monoclinic bismuth hafnium sulfide Bi4Hf3S12 (C2/m, monoclinic), neutral missing S atom (v_{S}), sulfur chemical potential at its upper limit by HSE06+D3 → defect formation energy 2.08 eV
orthorhombic potassium strontium iridium silicide KSr2Ir6Si6 (Fmmm, orthorhombic), neutral missing Sr atom (v_{Sr}), strontium chemical potential at its upper limit by r2SCAN → defect formation energy 3.63 eV
monoclinic intermetallic FeCo3Pt2 (P2/c, monoclinic), neutral missing Fe atom (v_{Fe}), iron chemical potential at its upper limit by r2SCAN → defect formation energy 1.41 eV
hexagonal potassium silver selenide KAgSe (P63/mmc, hexagonal), neutral missing K atom (v_{K}), potassium chemical potential at its upper limit by r2SCAN → defect formation energy 2.56 eV
tetragonal potassium platinum oxide K3PtO4 (I4/mmm, tetragonal), neutral missing O atom (v_{O}), oxygen chemical potential at its upper limit by r2SCAN → defect formation energy 1.72 eV
orthorhombic intermetallic Y5AgZnBi (Fmmm, orthorhombic), neutral missing Bi atom (v_{Bi}), bismuth chemical potential at its upper limit by r2SCAN → defect formation energy 3.89 eV
monoclinic Cs2BeSiTe4 (C2, monoclinic), neutral missing Si atom (v_{Si}), silicon chemical potential at its upper limit by r2SCAN → defect formation energy 1.72 eV
rhombohedral Zr15WO9N16 (R3, rhombohedral), neutral missing N atom (v_{N}), nitrogen chemical potential at its upper limit by r2SCAN → defect formation energy 0.33 eV
hexagonal lithium hafnium nitride Li2HfN2 (P63/mmc, hexagonal), neutral missing N atom (v_{N}), nitrogen chemical potential at its upper limit by PBEsol → defect formation energy 2.72 eV
tetragonal ThZnAsN (P4/nmm, tetragonal), neutral missing N atom (v_{N}), nitrogen chemical potential at its upper limit by r2SCAN → defect formation energy 3.50 eV
monoclinic NaBa3GaAs2Te2 (P21/c, monoclinic), neutral missing Te atom (v_{Te}), tellurium chemical potential at its upper limit by r²SCAN+rVV10 → defect formation energy 4.15 eV
La4YAu2Bi (C2/m), neutral Bi vacancy, Bi-rich by r²SCAN+rVV10 → defect formation energy 3.27 eV
rhombohedral rubidium bismuth sulfide RbBiS2 (R-3m, rhombohedral), neutral missing S atom (v_{S}), sulfur chemical potential at its upper limit by r²SCAN+rVV10 → defect formation energy 2.51 eV
orthorhombic CsAgHfTeSe2 (Cmcm, orthorhombic), neutral missing Ag atom (v_{Ag}), silver chemical potential at its upper limit by r²SCAN+rVV10 → defect formation energy -0.31 eV
orthorhombic magnesium vanadium oxide Mg3VO4 (Cmmm, orthorhombic), neutral missing vanadium atom (Va_{V}), vanadium chemical potential at its upper limit by r²SCAN+U → defect formation energy 1.21 eV
LaZn3N3 (P63/mmc), neutral N vacancy, N-rich by r2SCAN → defect formation energy 1.94 eV